formula	space group	case	theory	hole eff. mass (directional harmonic avg.) [m0]
ScInPbCl6	P312	on the lattice of ScInPbBr6	DFT-r2SCAN	1.621